First-principles data

compound  case  functional  remark  result
amorphous 1:2:1 indium-gallium-zinc oxide  O atom (bonded to 2 Ga and 1 Zn; 3.76 Å from the defect) at interstitial H (charge +1; as a hydroxyl; nearest metals Zn at 2.4 Å, Ga at 2.4 Å, In at 2.6 Å, In at 2.6 Å and In at 2.7 Å)  HSE06 on r2SCAN geometries  such values missed their lab check; a learned potential made the glass  ¹⁷O QCC (C_Q) 6.57 MHz
MoO2Br2* dissociation into MoOBr2* and O* on Si-terminated Mo3Si(110) with 14.8 preadsorbed H atoms per nm²  surface cell area 1.35 nm²  RPBE//rev-vdW-DF2  the layer rearranges into a higher form than its reference, and a lower one may exist; the barrier may be too high, as the path starts above the reactants' lowest state  intrinsic activation energy of the surface step, from the adsorbed reactant 1.07 eV
amorphous Ga-Zn oxide (Ga:Zn = 5:1)  O atom (bonded to 3 Ga at 1.85 to 1.91 Å) (the higher in coupling of 2 such), defect-free, quenched sample 6  HSE06 on r2SCAN geometries  such values missed their lab check; a learned potential made the glass  ¹⁷O QCC (C_Q) 6.60 MHz
amorphous HfAl2O5  reaction Hf-O + H2 → Hf-H + H-O of one molecule with one Hf-O bond, at one 2.09 Å bond picked for a low transition state, with the attacked Hf bonded to 6 O, and the leaving O to 2 Al and 1 Hf at angles of 99° and 111° to the bond  PBE0-D3(BJ) on r2SCAN+rVV10 geometries  a learned potential made the glass  calculated supercell bandgap at the Γ point prior to insertion of the molecule 6.58 eV; calculated zone-centre energy gap of the cell before the neighbouring molecule reacts 6.55 eV